Computed values

[r2SCAN ΔSCF on r2SCAN+rVV10 geometries] α-cristobalite SiO2(101) surface with 4.9 single silanol groups per nm², surface O atom (bonded to Si, and to Si of the adsorbate; 0.3 Å below the adsorbate-free surface's top heavy atom) beside the adsorbed product of the step O-H* + SiMe3Cl → O-SiMe3* + HCl, coverage 0.61 per nm² (remark: its lab check passed, but had no case like this; the product may have lower forms): O 1s core ionization energy (relative to the vacuum level of the surface with no adsorbate, calibrated using one experimental peak) = 537.41 eV, binding energy offset of the oxygen 1s photoemission peak from the substrate's own peak = -0.56 eV, O 1s core-level shift excluding final-state screening, relative to the same line of the substrate = -0.42 eV, final-state component of the O 1s CLS (referenced to the substrate line) = -0.14 eV